DFT results

Hf2TiTe6 (C2/m, monoclinic)
functional: rev-vdW-DF2
mean density of states in a window of roughly ±0.2 eV centred on EF: 0.327 states/eV per atom

AgAsO3 (R-3)
functional: r2SCAN meta-GGA
lowest Γ-point phonon frequency excluding acoustic modes (imaginary reported as negative): 79.58 cm-1
mean phonon thermal conductivity κph at a temperature of 300 K: 3.587 W m-1 K-1
κL (⊥ c, 300 K): 4.761 W m-1 K-1
lattice contribution to the c-axis thermal conductivity at room temperature: 1.240 W m-1 K-1
average κL at room temperature (isotopically pure): 3.595 W m-1 K-1

CV2 (P-3m1)
functional: DFT-LDA
lowest Γ-point phonon frequency excluding acoustic modes (imaginary reported as negative): 223.4 cm-1

Mg3Zn2O5 (I4/mmm, tetragonal), +5.4% shear strain between [001] and [100]
functional: DFT (PBEsol)
calculated band gap: 2.10 eV

KInC2O6 (R-3, rhombohedral), -0.8% biaxial strain in the (0001) plane
functional: DFT (PBEsol)
total energy per atom referenced to zero strain: 0.590 meV atom⁻¹
mean in-plane stress σ∥ (positive = tensile): -0.897 GPa

LaCrO3 (lanthanum orthochromite) (R-3c, rhombohedral)
functional: HSE06 hybrid DFT
remark: not the ground state
magnetic moment per atom: 0.60 μB/atom

GaAl3AsP3 (P3m1, trigonal)
functional: r²SCAN+SOC
mean atomic volume: 21.1 A^3/atom

Al5Zn (P-6m2)
functional: PET-MAD-S 1.6 (machine-learned potential)
lowest Γ-point phonon frequency excluding acoustic modes (imaginary reported as negative): 35.67 cm-1

BaZrP2O8 (P-3m1)
functional: r2SCAN meta-GGA
mean atomic volume: 15.1 A^3/atom

Ti2ZnAl3 (Cmmm, orthorhombic)
functional: HSE06 hybrid DFT
remark: doubtful: it includes the strain energy of another functional's geometry
E_form: -0.44 eV per atom

Ca2GaSbO6 (C2/m, monoclinic)
functional: Hartree-Fock+SOC
lowest Γ-point phonon frequency excluding acoustic modes (imaginary reported as negative): 73.73 cm-1

LuScSe2 (R-3m, rhombohedral)
functional: HSE06 hybrid DFT
calculated band gap: 0.00 eV

RbKAs2F8 (C2, monoclinic)
functional: DFT (PBEsol)
bulk modulus K: 16 GPa

SrRh2As2 (I4/mmm, tetragonal)
functional: r2SCAN meta-GGA
lowest Γ-point phonon frequency excluding acoustic modes (imaginary reported as negative): 94.28 cm-1

CsAuSe3 (C2/c, monoclinic)
functional: DFT (PBEsol)
calculated band gap: 0.72 eV

KIF6 (R-3)
functional: r2SCAN meta-GGA
lowest Γ-point phonon frequency excluding acoustic modes (imaginary reported as negative): -97.81 cm-1
average high-frequency dielectric constant: 2.387
n∞ (orientational average): 1.545
double refraction (ne − no): 0.032

Pb3SSe2 (P-3m1, trigonal)
functional: DFT (PBEsol)
elastic tensor component C33: 79.61 GPa
elastic tensor component C44: 48.81 GPa
VRH Poisson's ratio: 0.265
polycrystalline longitudinal elastic wave velocity vl: 3.443 km/s
aggregate shear-wave velocity VS: 1.947 km/s
Debye temperature from elastic constants: 213.6 K

Cd2STe (R3m, rhombohedral)
functional: Stillinger-Weber (force field)
mean atomic volume: 29.1 A^3/atom

Cs2TeI6 (cesium hexaiodotellurate(IV)) (Fm-3m, cubic)
functional: HSE06 hybrid DFT
E_form: -0.98 eV per atom

Cu2Hg2In2TeS5 (P1, triclinic)
functional: DFT (PBEsol)
lowest Γ-point phonon frequency excluding acoustic modes (imaginary reported as negative): 32.17 cm-1

Rb2SeI6 (Fm-3m, cubic)
functional: DFT-LDA
bulk modulus K: 26 GPa

NaMg2AlS4 (I-42m)
functional: r2SCAN meta-GGA
remark: doubtful
hole effective mass (harmonic mean over directions): 1.899 m0

TiGaSi (Cmcm, orthorhombic)
functional: HISS
mean atomic volume: 14.6 A^3/atom

InAlSb2 (Cmmm)
functional: HSE06 hybrid DFT
remark: doubtful: it includes the strain energy of another functional's geometry
E_form: 0.10 eV per atom

V5WN6 (P-62m, hexagonal)
functional: DFT-LDA
mean atomic volume: 8.5 A^3/atom

Sc3InO4Cl2Br2 (Fmm2, orthorhombic)
functional: r²SCAN+rVV10
remark: doubtful: it includes the strain energy of another functional's geometry
formation energy referenced to the Pmm2 phases of Sc2O2ClBr and In2O2ClBr: 18.41 meV atom⁻¹

VPtAl (F-43m, cubic)
functional: DFT (PBEsol)
mean atomic volume: 16.5 A^3/atom

MgZn3Se2Te2 (P3m1, trigonal)
functional: DFT (PBEsol)
elastic tensor component C13: 31.25 GPa
elastic tensor component C33: 101.2 GPa
elastic tensor component C44: 13.76 GPa
VRH Poisson's ratio: 0.331
polycrystalline longitudinal elastic wave velocity vl: 3.897 km/s
aggregate shear-wave velocity VS: 1.957 km/s

TaNb2 (Fd-3m)
functional: r2SCAN meta-GGA
mean atomic volume: 18.5 A^3/atom

LuIn2GaN4 (P3m1, trigonal)
functional: r2SCAN meta-GGA
lowest Γ-point phonon frequency excluding acoustic modes (imaginary reported as negative): 58.10 cm-1
mean phonon thermal conductivity κph at a temperature of 300 K: 37.49 W m-1 K-1
κL (⊥ c, 300 K): 44.30 W m-1 K-1
lattice contribution to the c-axis thermal conductivity at room temperature: 23.87 W m-1 K-1
average κL at room temperature (isotopically pure): 37.93 W m-1 K-1

Sr2Ga2Al2TeS7 (Cm, monoclinic)
functional: DFT (PBEsol)
lowest Γ-point phonon frequency excluding acoustic modes (imaginary reported as negative): 48.58 cm-1
average high-frequency dielectric constant: 5.530
n∞ (orientational average): 2.352

RbAgMg2Sb2 (P4mm)
functional: DFT-LDA
mean density of states in a window of roughly ±0.4 eV centred on EF: 0.205 states/eV per atom